Simulation summary

Calculations on La2TeSeCl2 [Pmm2] with B3PW91 (remark: doubtful: it includes the strain energy of another functional's geometry) yield an energy relative to the composition-weighted average of LaSeCl and LaTeCl in their Pmmn forms of 17.44 meV/atom.